First-principles data

| formula | system | theory | remark | defect energy offset between the two domains, magnitude [eV] |
|---|---|---|---|---|
| aluminum substituted for hafnium and complexed with one oxygen vacancy at the head-to-tail 90° (011) domain boundary in orthorhombic HfO2 (space group Pca21) | a twin that exchanges b and c, by the operation (a,c,b), charge +1, defect at (0.5, 0, 0.5) and (0.25, -0.25, 0.75) of the non-polar parent's cell, 3-fold O site, one defect per 74 Å² of wall | HSE06 on r2SCAN+rVV10 geometries | not checked against measurements; the periodic cell distorts the wall's potential step; uncorrected for its images' field, which can attract the wall | 0.926 |
| complex of substitutional iron on the titanium site and one oxygen vacancy at a (110) 180° domain wall in tetragonal PbTiO3 | in-plane lattice (a, b) clamped to SrTiO3, charge +1, defect coordinates (0.5, 0.5, 0.5) and (0.5, 0.5, 0) referred to the non-polar parent unit cell, 1 defect / 91 Å² of wall | PBEsol on r2SCAN+rVV10 geometries | not checked against measurements; uncorrected for its images' field, which can attract the wall | 0.274 |
| substitutional Gd on the Hf site at the 90° head-to-tail (011) domain wall of orthorhombic Pca2_1 Hf0.5Zr0.5O2 | a twin that exchanges b and c, by the operation (a,c,b), cations ordered in planes that alternate along a, charge -1, defect at (0, 0, 0) of the non-polar parent's cell, one defect per 75 Å² of wall | r2SCAN+rVV10 | not checked against measurements; the periodic cell distorts the wall's potential step; uncorrected for its images' field, which can attract the wall | 0.000 |
| La(Hf) substitutional point defect at the 180° domain wall with (010) wall plane in FE orthorhombic Pca2_1 HfO2 | tetragonal pattern kept, polar layers in register, -2% biaxial strain across the polar axis, charge -1, defect at (0, 0, 0) of the non-polar parent cell, one defect per 52 Å² of wall | r2SCAN on r2SCAN+rVV10 geometries | not checked against measurements; uncorrected for its images' field, which can attract the wall | 0.000 |
| N(O) substitutional point defect at the 180° domain wall with (010) wall plane in FE orthorhombic Pca2_1 Hf0.5Zr0.5O2 | with the tetragonal pattern kept and the polar layers in register, cations ordered in planes that alternate along c, at -2% biaxial strain across the polar axis, charge -1, defect at (0.25, 0.75, 0.25) of the non-polar parent's cell, 3-fold O site, one defect per 53 Å² of wall | r2SCAN on r2SCAN+rVV10 geometries | not checked against measurements; uncorrected for its images' field, which can attract the wall | 0.066 |